{"compound": "Mg4Rh3Ni", "space_group": "R-3m, No. 166", "method": "PET-OMat-S (machine-learned potential)", "remark": "without LO-TO splitting", "highest phonon wavenumber at q = 0 (without LO–TO splitting) [cm⁻¹]": 313}
{"compound": "Ge2Sn5Si", "space_group": "Cmm2, No. 35", "system": "(001) in-plane biaxial strain of +3%, no out-of-plane cell relaxation", "method": "r2SCAN meta-GGA", "remark": "without LO-TO splitting", "highest phonon wavenumber at q = 0 (without LO–TO splitting) [cm⁻¹]": 316}
{"compound": "PtTi2S3Se3", "space_group": "P3m1, No. 156", "method": "rVV10", "remark": "without LO-TO splitting", "highest phonon wavenumber at q = 0 (without LO–TO splitting) [cm⁻¹]": 321}
{"compound": "Ta5V", "space_group": "P4/mmm", "system": "-1.5% uniaxial strain along [110]", "method": "DFT (PBEsol)", "remark": "without LO-TO splitting", "highest phonon wavenumber at q = 0 (without LO–TO splitting) [cm⁻¹]": 212}
{"compound": "2H-WTe2", "system": "uniaxially strained by +1.6% along [0001]", "method": "vdW-DF-cx", "remark": "without LO-TO splitting", "highest phonon wavenumber at q = 0 (without LO–TO splitting) [cm⁻¹]": 247}
{"compound": "BaCaAuAg", "space_group": "F-43m", "method": "PET-OMat-S (machine-learned potential)", "remark": "without LO-TO splitting", "highest phonon wavenumber at q = 0 (without LO–TO splitting) [cm⁻¹]": 137}
{"compound": "CaAuZn2Ge", "space_group": "I4mm", "method": "MACE-MPA-0 (machine-learned potential)", "remark": "without LO-TO splitting", "highest phonon wavenumber at q = 0 (without LO–TO splitting) [cm⁻¹]": 200}
{"compound": "Ga4AlP4Sb", "space_group": "Imm2, No. 44", "system": "(001) in-plane biaxial strain of -1%", "method": "HSE06 hybrid DFT", "remark": "without LO-TO splitting", "highest phonon wavenumber at q = 0 (without LO–TO splitting) [cm⁻¹]": 447}
{"compound": "K2NiF4-type Rb2MgF4", "method": "r²SCAN+D3(BJ)", "remark": "without LO-TO splitting", "highest phonon wavenumber at q = 0 (without LO–TO splitting) [cm⁻¹]": 432}
{"compound": "Co2FeAl", "space_group": "Fm-3m, No. 225", "method": "SevenNet-l3i5 (machine-learned potential)", "remark": "without LO-TO splitting", "highest phonon wavenumber at q = 0 (without LO–TO splitting) [cm⁻¹]": 278}
{"compound": "K2HgBr3Cl", "space_group": "Cm, No. 8", "method": "DFT (PBEsol)", "remark": "without LO-TO splitting", "highest phonon wavenumber at q = 0 (without LO–TO splitting) [cm⁻¹]": 240}
{"compound": "ScTaP", "space_group": "P4/nmm, No. 129", "method": "MACE-MPA-0 (machine-learned potential)", "remark": "without LO-TO splitting", "highest phonon wavenumber at q = 0 (without LO–TO splitting) [cm⁻¹]": 325}